DFT results

Task: estimate the r²SCAN result for CuAu2Zn3 in Cmmm.
Answer: interband contribution to ε2 at 3 eV 8.7 and interband contribution to ε2 at 5 eV 4.5

Task: estimate the r²SCAN result for HfNb3Mn4 in P4/mmm.
Answer: interband contribution to ε2 at 0.5 eV 10, interband contribution to ε2 at 0.75 eV 12, interband contribution to ε2 at 1 eV 14, interband contribution to ε2 at 1.25 eV 18, interband contribution to ε2 at 1.5 eV 29 and interband contribution to ε2 at 2 eV 38